Simulation summary

PBEsol gives YZr2N3 [I4/mmm, #139] an area-averaged γ of the equilibrium crystal shape (ECS) of 1.365 J/m2, a flatness of the Wulff construction of 1, an elongation of the Wulff shape of 1.01, a Wulff shape sphericity Ψ of 0.81 and a formation energy E_f of 5 nm NPs of -1.729 eV/atom.
r2SCAN predicts that Ti2SnO6 [P42/mnm, #136] has an area-averaged γ of the equilibrium crystal shape (ECS) of 0.95 J/m2, a proportion of the equilibrium particle surface occupied by the dominant facet type of 66 %, a flatness of the Wulff construction of 1, an elongation of the Wulff shape of 1.74, a Wulff shape sphericity Ψ of 0.852 and a formation energy E_f of 5 nm NPs of -2.710 eV/atom.
PBEsol predicts that diiron boride [I4/mcm, #140] has an area-averaged γ of the equilibrium crystal shape (ECS) of 3.182 J/m2, a flatness of the Wulff construction of 1.05, an elongation of the Wulff shape of 1, a Wulff shape sphericity Ψ of 0.96 and a formation energy E_f of 5 nm NPs of -0.145 eV/atom.
r2SCAN gives TaNb6In [R-3m, #166] an area-averaged γ of the equilibrium crystal shape (ECS) of 2.13 J/m2, a flatness of the Wulff construction of 1, an elongation of the Wulff shape of 1, a Wulff shape sphericity Ψ of 0.95 and a formation energy E_f of 5 nm NPs of 0.305 eV/atom.